DFT results

Bi2S3, sheet, +1.5% uniaxial strain along a shortest lattice vector | PBEsol (remark: doubtful) | hole mass (harmonic mean over directions): 1.644 m_e
Hf₂VC₃ [#164] | SevenNet-l3i5 (machine-learned potential) | elastic constant C44: 185.9 GPa
CaCdSn₂ [#123] | LDA | calculated band gap: 0.00 eV
AlIn₃O₆ [#8], in the AlGa₃O₆ lattice | PBE | calculated smallest direct gap: 1.172 eV